r2SCAN+rVV10 run on Pca2_1 HfO2 (101) slab in vacuum (12 cation layers), polarization along c, 1 OH⁻ adsorbed on the positive surface and 1 H⁺ on the negative surface per 36 Å² cell (remark: not checked against measurements) finished: relaxation of the metal-layer spacing d_7,8 compared with the bulk crystal (first layer on the positive side of the polarization) = -0.4 %, relaxation of the metal-layer spacing d_8,9 compared with the bulk crystal (first layer on the positive side of the polarization) = 0.6 %, relaxation of the metal-layer spacing d_9,10 compared with the bulk crystal (first layer on the positive side of the polarization) = -1.5 %, relaxation of the metal-layer spacing d_10,11 compared with the bulk crystal (first layer on the positive side of the polarization) = 5.4 %, relaxation of the metal-layer spacing d_11,12 compared with the bulk crystal (first layer on the positive side of the polarization) = -11.0 %
r2SCAN+rVV10 run on Pca2_1 ZrO2 (011) slab in vacuum (8 cation layers), bulk P ∥ c, 1 × [substitutional N_O on the +P face, H⁺(ads) on the −P face] per 38 Å² cell (remark: not checked against measurements) finished: relaxation of the metal-layer spacing d_7,8 compared with the bulk crystal (first layer on the positive side of the polarization) = -9.8 %
r2SCAN+rVV10 run on Pca2_1 Hf0.5Zr0.5O2 (111) slab in vacuum (8 cation layers), spontaneous polarization along c, Hf/Zr/Hf/Zr plane sequence, 4 H2O/45 Å² adsorbed on each face, 1 H⁺/45 Å² shifted from the + face to the − face (remark: not checked against measurements) finished: relaxation of the metal-layer spacing d_7,8 compared with the bulk crystal (first layer on the positive side of the polarization) = -0.3 %